Relaxed structures from a DFT study of the solute Ga on the (111) surface of Cu (Fm-3m); unreconstructed, with the A step (close-packed, with a square microfacet), on the vicinal (557) surface with terraces 12.4 Å wide, one Ga per 7.6 Å of step

They can include metastable forms, forms that only their symmetry keeps from distorting, and reference structures, such as a clean host or a free molecule. Many lattices were held, and may come from another functional.

A slab (83 Cu and 1 Ga atoms), relaxed in PBEsol with the first 42 atoms held:
84
Lattice="7.5721 0 0 3.786 12.5568 0 0 0 23.7" pbc="T T F"
Cu 3.155 8.561 5.507
Cu 5.679 8.561 5.507
Cu 8.203 8.561 5.507
Cu 4.417 10.718 5.866
Cu 6.941 10.718 5.866
Cu 9.465 10.718 5.866
Cu 1.893 0.317 6.224
Cu 4.417 0.317 6.224
Cu 6.941 0.317 6.224
Cu 3.155 2.473 6.583
Cu 5.679 2.473 6.583
Cu 8.203 2.473 6.583
Cu 1.893 4.63 6.942
Cu 4.417 4.63 6.942
Cu 6.941 4.63 6.942
Cu 3.155 6.786 7.301
Cu 5.679 6.786 7.301
Cu 8.203 6.786 7.301
Cu 4.417 8.942 7.659
Cu 6.941 8.942 7.659
Cu 9.465 8.942 7.659
Cu 5.679 11.098 8.018
Cu 8.203 11.098 8.018
Cu 10.727 11.098 8.018
Cu 0.631 0.698 8.377
Cu 3.155 0.698 8.377
Cu 5.679 0.698 8.377
Cu 1.893 2.854 8.736
Cu 4.417 2.854 8.736
Cu 6.941 2.854 8.736
Cu 3.155 5.01 9.094
Cu 5.679 5.01 9.094
Cu 8.203 5.01 9.094
Cu 4.417 7.166 9.453
Cu 6.941 7.166 9.453
Cu 9.465 7.166 9.453
Cu 3.155 9.322 9.812
Cu 5.679 9.322 9.812
Cu 8.203 9.322 9.812
Cu 4.417 11.479 10.171
Cu 6.941 11.479 10.171
Cu 9.465 11.479 10.171
Cu 1.893 1.077 10.509
Cu 4.417 1.077 10.509
Cu 6.941 1.081 10.506
Cu 3.155 3.238 10.867
Cu 5.679 3.238 10.867
Cu 8.203 3.238 10.867
Cu 1.893 5.403 11.241
Cu 4.417 5.403 11.241
Cu 6.941 5.405 11.24
Cu 3.155 7.547 11.605
Cu 5.676 7.546 11.611
Cu 8.206 7.546 11.611
Cu 4.415 9.709 11.944
Cu 9.467 9.709 11.944
Cu 6.941 9.705 11.957
Cu 5.68 11.863 12.302
Cu 8.202 11.863 12.302
Cu 10.727 11.864 12.292
Cu 0.631 1.463 12.647
Cu 3.155 1.468 12.646
Cu 5.679 1.463 12.647
Cu 1.892 3.651 12.988
Cu 4.418 3.651 12.988
Cu 6.941 3.653 12.987
Cu 3.155 5.81 13.433
Cu 5.679 5.812 13.435
Cu 8.203 5.812 13.435
Cu 4.418 7.956 13.742
Cu 6.941 7.956 13.732
Cu 9.464 7.956 13.742
Cu 5.686 10.096 14.094
Cu 8.196 10.096 14.094
Ga 3.155 10.067 14.284
Cu 4.42 12.234 14.437
Cu 6.941 12.236 14.424
Cu 9.462 12.234 14.437
Cu 1.893 1.803 14.769
Cu 4.417 1.803 14.769
Cu 6.941 1.805 14.768
Cu 3.155 3.91 15.046
Cu 5.679 3.91 15.046
Cu 8.203 3.91 15.046

A slab (83 Cu and 1 Ga atoms), relaxed in PBEsol with the first 42 atoms held:
84
Lattice="7.5721 0 0 3.786 12.5568 0 0 0 23.7" pbc="T T F"
Cu 3.155 8.561 5.507
Cu 5.679 8.561 5.507
Cu 8.203 8.561 5.507
Cu 4.417 10.718 5.866
Cu 6.941 10.718 5.866
Cu 9.465 10.718 5.866
Cu 1.893 0.317 6.224
Cu 4.417 0.317 6.224
Cu 6.941 0.317 6.224
Cu 3.155 2.473 6.583
Cu 5.679 2.473 6.583
Cu 8.203 2.473 6.583
Cu 1.893 4.63 6.942
Cu 4.417 4.63 6.942
Cu 6.941 4.63 6.942
Cu 3.155 6.786 7.301
Cu 5.679 6.786 7.301
Cu 8.203 6.786 7.301
Cu 4.417 8.942 7.659
Cu 6.941 8.942 7.659
Cu 9.465 8.942 7.659
Cu 5.679 11.098 8.018
Cu 8.203 11.098 8.018
Cu 10.727 11.098 8.018
Cu 0.631 0.698 8.377
Cu 3.155 0.698 8.377
Cu 5.679 0.698 8.377
Cu 1.893 2.854 8.736
Cu 4.417 2.854 8.736
Cu 6.941 2.854 8.736
Cu 3.155 5.01 9.094
Cu 5.679 5.01 9.094
Cu 8.203 5.01 9.094
Cu 4.417 7.166 9.453
Cu 6.941 7.166 9.453
Cu 9.465 7.166 9.453
Cu 3.155 9.322 9.812
Cu 5.679 9.322 9.812
Cu 8.203 9.322 9.812
Cu 4.417 11.479 10.171
Cu 6.941 11.479 10.171
Cu 9.465 11.479 10.171
Cu 1.893 1.076 10.509
Cu 4.417 1.08 10.507
Cu 6.941 1.076 10.509
Cu 3.154 3.238 10.864
Cu 5.68 3.238 10.864
Cu 8.203 3.237 10.866
Cu 1.891 5.402 11.242
Cu 4.417 5.402 11.243
Cu 6.943 5.402 11.242
Cu 3.157 7.546 11.607
Cu 5.677 7.546 11.607
Cu 8.203 7.552 11.6
Cu 4.417 9.71 11.955
Cu 6.94 9.711 11.953
Cu 9.466 9.711 11.953
Cu 5.679 11.87 12.303
Cu 8.203 11.868 12.299
Cu 10.727 11.87 12.303
Cu 0.631 1.468 12.646
Cu 3.158 1.467 12.643
Cu 5.676 1.467 12.643
Cu 1.897 3.643 12.988
Cu 6.937 3.643 12.988
Cu 4.417 3.651 12.985
Cu 3.168 5.817 13.445
Cu 5.666 5.817 13.445
Ga 8.203 5.848 13.596
Cu 4.417 7.974 13.737
Cu 6.931 7.982 13.743
Cu 9.475 7.982 13.743
Cu 3.156 10.103 14.089
Cu 5.678 10.103 14.089
Cu 8.203 10.105 14.085
Cu 4.417 12.223 14.429
Cu 6.943 12.224 14.428
Cu 9.463 12.224 14.428
Cu 1.898 1.777 14.77
Cu 4.417 1.791 14.77
Cu 6.936 1.777 14.77
Cu 3.156 3.892 15.047
Cu 5.678 3.892 15.047
Cu 8.203 3.851 15.07

A slab (83 Cu and 1 Ga atoms), relaxed in PBEsol with the first 42 atoms held:
84
Lattice="7.5721 0 0 3.786 12.5568 0 0 0 23.7" pbc="T T F"
Cu 3.155 8.561 5.507
Cu 5.679 8.561 5.507
Cu 8.203 8.561 5.507
Cu 4.417 10.718 5.866
Cu 6.941 10.718 5.866
Cu 9.465 10.718 5.866
Cu 1.893 0.317 6.224
Cu 4.417 0.317 6.224
Cu 6.941 0.317 6.224
Cu 3.155 2.473 6.583
Cu 5.679 2.473 6.583
Cu 8.203 2.473 6.583
Cu 1.893 4.63 6.942
Cu 4.417 4.63 6.942
Cu 6.941 4.63 6.942
Cu 3.155 6.786 7.301
Cu 5.679 6.786 7.301
Cu 8.203 6.786 7.301
Cu 4.417 8.942 7.659
Cu 6.941 8.942 7.659
Cu 9.465 8.942 7.659
Cu 5.679 11.098 8.018
Cu 8.203 11.098 8.018
Cu 10.727 11.098 8.018
Cu 0.631 0.698 8.377
Cu 3.155 0.698 8.377
Cu 5.679 0.698 8.377
Cu 1.893 2.854 8.736
Cu 4.417 2.854 8.736
Cu 6.941 2.854 8.736
Cu 3.155 5.01 9.094
Cu 5.679 5.01 9.094
Cu 8.203 5.01 9.094
Cu 4.417 7.166 9.453
Cu 6.941 7.166 9.453
Cu 9.465 7.166 9.453
Cu 3.155 9.322 9.812
Cu 5.679 9.322 9.812
Cu 8.203 9.322 9.812
Cu 4.417 11.479 10.171
Cu 6.941 11.479 10.171
Cu 9.465 11.479 10.171
Cu 1.892 1.076 10.508
Cu 4.417 1.079 10.514
Cu 6.942 1.076 10.508
Cu 3.161 3.235 10.858
Cu 5.673 3.235 10.858
Cu 8.203 3.239 10.858
Cu 1.893 5.404 11.238
Cu 4.417 5.399 11.24
Cu 6.941 5.404 11.238
Cu 3.155 7.544 11.609
Cu 5.679 7.544 11.609
Cu 8.203 7.542 11.608
Cu 4.417 9.706 11.953
Cu 6.94 9.708 11.952
Cu 9.466 9.708 11.952
Cu 5.678 11.869 12.303
Cu 8.203 11.869 12.304
Cu 10.728 11.869 12.303
Cu 0.631 1.478 12.646
Cu 3.154 1.473 12.648
Cu 5.68 1.473 12.648
Cu 4.417 3.65 12.993
Cu 1.896 3.653 12.966
Cu 6.938 3.653 12.966
Cu 3.161 5.814 13.432
Cu 5.673 5.814 13.432
Cu 8.203 5.809 13.445
Cu 4.417 7.962 13.735
Cu 6.94 7.957 13.733
Cu 9.466 7.957 13.733
Cu 3.154 10.094 14.083
Cu 5.68 10.094 14.083
Cu 8.203 10.089 14.083
Cu 4.417 12.223 14.427
Cu 6.944 12.222 14.426
Cu 9.462 12.222 14.426
Cu 1.898 1.784 14.773
Cu 4.417 1.799 14.77
Cu 6.936 1.784 14.773
Cu 3.147 3.909 15.047
Cu 5.687 3.909 15.047
Ga 8.203 3.92 15.159

A slab (84 Cu and 1 Ga atoms), relaxed in PBEsol with the first 42 atoms held:
85
Lattice="7.5721 0 0 3.786 12.5568 0 0 0 23.7" pbc="T T F"
Cu 3.155 8.561 5.507
Cu 5.679 8.561 5.507
Cu 8.203 8.561 5.507
Cu 4.417 10.718 5.866
Cu 6.941 10.718 5.866
Cu 9.465 10.718 5.866
Cu 1.893 0.317 6.224
Cu 4.417 0.317 6.224
Cu 6.941 0.317 6.224
Cu 3.155 2.473 6.583
Cu 5.679 2.473 6.583
Cu 8.203 2.473 6.583
Cu 1.893 4.63 6.942
Cu 4.417 4.63 6.942
Cu 6.941 4.63 6.942
Cu 3.155 6.786 7.301
Cu 5.679 6.786 7.301
Cu 8.203 6.786 7.301
Cu 4.417 8.942 7.659
Cu 6.941 8.942 7.659
Cu 9.465 8.942 7.659
Cu 5.679 11.098 8.018
Cu 8.203 11.098 8.018
Cu 10.727 11.098 8.018
Cu 0.631 0.698 8.377
Cu 3.155 0.698 8.377
Cu 5.679 0.698 8.377
Cu 1.893 2.854 8.736
Cu 4.417 2.854 8.736
Cu 6.941 2.854 8.736
Cu 3.155 5.01 9.094
Cu 5.679 5.01 9.094
Cu 8.203 5.01 9.094
Cu 4.417 7.166 9.453
Cu 6.941 7.166 9.453
Cu 9.465 7.166 9.453
Cu 3.155 9.322 9.812
Cu 5.679 9.322 9.812
Cu 8.203 9.322 9.812
Cu 4.417 11.479 10.171
Cu 6.941 11.479 10.171
Cu 9.465 11.479 10.171
Cu 1.894 1.075 10.512
Cu 4.416 1.075 10.512
Cu 6.941 1.08 10.511
Cu 3.155 3.236 10.873
Cu 5.677 3.236 10.862
Cu 8.205 3.236 10.862
Cu 1.903 5.398 11.224
Cu 4.407 5.398 11.224
Cu 6.941 5.404 11.243
Cu 3.155 7.544 11.618
Cu 5.684 7.555 11.604
Cu 8.199 7.555 11.604
Cu 4.418 9.703 11.957
Cu 6.941 9.694 11.963
Cu 9.464 9.703 11.957
Cu 5.68 11.863 12.304
Cu 8.202 11.863 12.304
Cu 10.727 11.864 12.3
Cu 0.631 1.466 12.645
Cu 3.155 1.47 12.647
Cu 5.679 1.466 12.645
Cu 1.887 3.643 13
Cu 4.423 3.643 13
Cu 6.941 3.637 12.981
Cu 3.155 5.804 13.43
Cu 5.625 5.813 13.372
Cu 8.257 5.813 13.372
Cu 6.941 7.949 13.809
Cu 4.416 7.966 13.753
Cu 9.466 7.966 13.753
Cu 3.155 10.104 14.085
Cu 5.68 10.103 14.088
Cu 8.202 10.103 14.088
Cu 4.417 12.235 14.431
Cu 6.941 12.237 14.431
Cu 9.466 12.235 14.431
Cu 1.888 1.81 14.77
Cu 4.422 1.81 14.77
Cu 6.941 1.814 14.765
Cu 3.155 3.909 15.058
Cu 5.678 3.941 15.098
Cu 8.204 3.941 15.098
Ga 6.941 6.07 15.439

A slab (84 Cu and 1 Ga atoms), relaxed in PBEsol with the first 42 atoms held:
85
Lattice="7.5721 0 0 3.786 12.5568 0 0 0 23.7" pbc="T T F"
Cu 3.155 8.561 5.507
Cu 5.679 8.561 5.507
Cu 8.203 8.561 5.507
Cu 4.417 10.718 5.866
Cu 6.941 10.718 5.866
Cu 9.465 10.718 5.866
Cu 1.893 0.317 6.224
Cu 4.417 0.317 6.224
Cu 6.941 0.317 6.224
Cu 3.155 2.473 6.583
Cu 5.679 2.473 6.583
Cu 8.203 2.473 6.583
Cu 1.893 4.63 6.942
Cu 4.417 4.63 6.942
Cu 6.941 4.63 6.942
Cu 3.155 6.786 7.301
Cu 5.679 6.786 7.301
Cu 8.203 6.786 7.301
Cu 4.417 8.942 7.659
Cu 6.941 8.942 7.659
Cu 9.465 8.942 7.659
Cu 5.679 11.098 8.018
Cu 8.203 11.098 8.018
Cu 10.727 11.098 8.018
Cu 0.631 0.698 8.377
Cu 3.155 0.698 8.377
Cu 5.679 0.698 8.377
Cu 1.893 2.854 8.736
Cu 4.417 2.854 8.736
Cu 6.941 2.854 8.736
Cu 3.155 5.01 9.094
Cu 5.679 5.01 9.094
Cu 8.203 5.01 9.094
Cu 4.417 7.166 9.453
Cu 6.941 7.166 9.453
Cu 9.465 7.166 9.453
Cu 3.155 9.322 9.812
Cu 5.679 9.322 9.812
Cu 8.203 9.322 9.812
Cu 4.417 11.479 10.171
Cu 6.941 11.479 10.171
Cu 9.465 11.479 10.171
Cu 1.894 1.076 10.512
Cu 4.417 1.075 10.513
Cu 6.94 1.076 10.512
Cu 3.156 3.237 10.865
Cu 5.678 3.237 10.865
Cu 8.203 3.243 10.862
Cu 1.895 5.402 11.24
Cu 4.417 5.404 11.241
Cu 6.939 5.402 11.24
Cu 3.158 7.546 11.615
Cu 5.676 7.546 11.615
Cu 8.203 7.54 11.609
Cu 4.417 9.71 11.948
Cu 6.947 9.703 11.939
Cu 9.459 9.703 11.939
Cu 5.678 11.865 12.302
Cu 8.203 11.862 12.314
Cu 10.728 11.865 12.302
Cu 0.631 1.478 12.636
Cu 3.156 1.464 12.649
Cu 5.678 1.464 12.649
Cu 1.894 3.652 12.987
Cu 4.417 3.651 12.986
Cu 6.94 3.652 12.987
Cu 3.157 5.813 13.435
Cu 5.677 5.813 13.435
Cu 8.203 5.809 13.431
Cu 6.945 7.95 13.737
Cu 9.461 7.95 13.737
Cu 4.417 7.961 13.768
Cu 3.121 10.083 14.07
Cu 5.713 10.083 14.07
Cu 8.203 10.087 14.09
Cu 4.417 12.264 14.428
Cu 6.94 12.227 14.451
Cu 9.467 12.227 14.451
Cu 1.895 1.81 14.773
Cu 4.417 1.8 14.767
Cu 6.94 1.81 14.773
Cu 3.157 3.912 15.045
Cu 5.677 3.912 15.045
Cu 8.203 3.915 15.044
Ga 4.417 10.465 16.098

A slab (84 Cu and 1 Ga atoms), relaxed in PBEsol with the first 42 atoms held:
85
Lattice="7.5721 0 0 3.786 12.5568 0 0 0 23.7" pbc="T T F"
Cu 3.155 8.561 5.507
Cu 5.679 8.561 5.507
Cu 8.203 8.561 5.507
Cu 4.417 10.718 5.866
Cu 6.941 10.718 5.866
Cu 9.465 10.718 5.866
Cu 1.893 0.317 6.224
Cu 4.417 0.317 6.224
Cu 6.941 0.317 6.224
Cu 3.155 2.473 6.583
Cu 5.679 2.473 6.583
Cu 8.203 2.473 6.583
Cu 1.893 4.63 6.942
Cu 4.417 4.63 6.942
Cu 6.941 4.63 6.942
Cu 3.155 6.786 7.301
Cu 5.679 6.786 7.301
Cu 8.203 6.786 7.301
Cu 4.417 8.942 7.659
Cu 6.941 8.942 7.659
Cu 9.465 8.942 7.659
Cu 5.679 11.098 8.018
Cu 8.203 11.098 8.018
Cu 10.727 11.098 8.018
Cu 0.631 0.698 8.377
Cu 3.155 0.698 8.377
Cu 5.679 0.698 8.377
Cu 1.893 2.854 8.736
Cu 4.417 2.854 8.736
Cu 6.941 2.854 8.736
Cu 3.155 5.01 9.094
Cu 5.679 5.01 9.094
Cu 8.203 5.01 9.094
Cu 4.417 7.166 9.453
Cu 6.941 7.166 9.453
Cu 9.465 7.166 9.453
Cu 3.155 9.322 9.812
Cu 5.679 9.322 9.812
Cu 8.203 9.322 9.812
Cu 4.417 11.479 10.171
Cu 6.941 11.479 10.171
Cu 9.465 11.479 10.171
Cu 1.893 1.078 10.51
Cu 4.417 1.078 10.509
Cu 6.941 1.078 10.509
Cu 3.155 3.238 10.864
Cu 5.679 3.238 10.864
Cu 8.203 3.238 10.864
Cu 1.893 5.406 11.243
Cu 4.417 5.402 11.24
Cu 6.941 5.402 11.24
Cu 3.16 7.545 11.605
Cu 5.679 7.543 11.618
Cu 8.198 7.545 11.605
Cu 9.465 9.709 11.938
Cu 4.42 9.703 11.95
Cu 6.938 9.703 11.95
Cu 5.679 11.862 12.305
Cu 8.204 11.868 12.302
Cu 10.726 11.868 12.302
Cu 0.632 1.467 12.644
Cu 3.154 1.467 12.644
Cu 5.679 1.466 12.646
Cu 1.893 3.648 12.986
Cu 4.418 3.65 12.986
Cu 6.94 3.65 12.986
Cu 3.161 5.801 13.435
Cu 5.679 5.812 13.433
Cu 8.198 5.801 13.435
Cu 9.465 7.924 13.719
Cu 4.415 7.957 13.757
Cu 6.943 7.957 13.757
Cu 3.187 10.114 14.08
Cu 5.679 10.1 14.096
Cu 8.171 10.114 14.08
Cu 4.421 12.24 14.435
Cu 6.937 12.24 14.435
Cu 9.465 12.222 14.45
Cu 1.893 1.802 14.769
Cu 4.419 1.799 14.767
Cu 6.939 1.799 14.767
Cu 3.156 3.903 15.045
Cu 5.679 3.908 15.043
Cu 8.203 3.903 15.045
Ga 9.465 9.076 15.869
